Simulation summary

With rVV10, we obtain for C50H48N6Se2 (P-1) a theoretical density of 1.421 g cm⁻³, a mean nearest-neighbour distance of 1.157 Å, an a-axis lattice constant of 9.447 Å, a length of lattice vector b of 10.69 Å, a cell length c of 11.40 Å and an average distance from the Se site to its first coordination shell of 1.835 Å.
Calculations on Sc4In3Se (Cmmm) with r²SCAN yield a theoretical density of 5.230 g cm⁻³, a mean nearest-neighbour distance of 2.806 Å, an a-axis lattice constant of 9.362 Å, a length of lattice vector b of 11.58 Å, a cell length c of 3.534 Å and a mean Se-site bond distance (CN = 6) of 2.712 Å.
With rev-vdW-DF2, we obtain for HfZrNb2N4 (P3m1) a theoretical density of 7.630 g cm⁻³, a mean nearest-neighbour distance of 2.104 Å, an a-axis lattice constant of 3.173 Å, a cell length c of 12.77 Å and a mean Nb-site bond distance (CN = 3) of 2.070 Å.
With r²SCAN, we obtain for ordered Ba₀.₅Sr₀.₅Ga (C2, No. 5) a theoretical density of 4.098 g cm⁻³, a mean nearest-neighbour distance of 2.976 Å, an a-axis lattice constant of 8.830 Å, a length of lattice vector b of 15.18 Å, a cell length c of 9.086 Å and a ∠(a, c) of the conventional cell of 104.1 °.
Calculations on BeCaP₂Te₃Se₃ (P1, No. 1) with HSE06+D3 yield a theoretical density of 4.173 g cm⁻³, a mean nearest-neighbour distance of 2.369 Å, an a-axis lattice constant of 6.185 Å, a length of lattice vector b of 7.362 Å, a cell length c of 7.388 Å and a mean Be-site bond distance (CN = 6) of 2.642 Å.
With r²SCAN, we obtain for Al₄Co₃Ni (P4/mmm, No. 123) a theoretical density of 6.275 g cm⁻³, a mean nearest-neighbour distance of 2.450 Å, an a-axis lattice constant of 2.818 Å, a cell length c of 11.44 Å and a mean Ni-site bond distance (CN = 8) of 2.468 Å.
Calculations on AuTl₂K₃O₂Te (P-4m2, No. 115) with HSE yield a theoretical density of 5.480 g cm⁻³, a mean nearest-neighbour distance of 2.556 Å, an a-axis lattice constant of 5.399 Å, a cell length c of 9.175 Å and a mean Tl-site bond distance (CN = 2) of 2.708 Å.
With r²SCAN, we obtain for Al₆Se₃S₂ (R-3m, No. 166) a theoretical density of 3.217 g cm⁻³, a mean nearest-neighbour distance of 2.562 Å, an a-axis lattice constant of 3.530 Å, a cell length c of 66.41 Å and an average distance from the Al site to its first coordination shell of 2.833 Å.
Calculations on Ni₃In₂As (R-3m, No. 166) with r²SCAN yield a theoretical density of 9.067 g cm⁻³, a mean nearest-neighbour distance of 2.495 Å, an a-axis lattice constant of 5.268 Å and a mean In-site bond distance (CN = 16) of 2.974 Å.
With r²SCAN, we obtain for W₃ZrSi₂ (Fmm2, No. 42) a theoretical density of 12.51 g cm⁻³, a mean nearest-neighbour distance of 2.571 Å, an a-axis lattice constant of 5.043 Å, a length of lattice vector b of 8.662 Å, a cell length c of 8.492 Å and a mean W-site bond distance (CN = 15) of 2.980 Å.
With r²SCAN, we obtain for NiCoGe₂ (P2₁/m, No. 11) a theoretical density of 8.590 g cm⁻³, a mean nearest-neighbour distance of 2.364 Å, an a-axis lattice constant of 4.793 Å, a length of lattice vector b of 3.221 Å, a cell length c of 6.584 Å and a ∠(a, c) of the conventional cell of 90.34 °.
Calculations on SnAlTa₄ (I422, No. 97) with r²SCAN yield a theoretical density of 13.21 g cm⁻³, a mean nearest-neighbour distance of 2.731 Å, an a-axis lattice constant of 6.424 Å, a cell length c of 5.298 Å and a mean Sn-site bond distance (CN = 10) of 2.748 Å.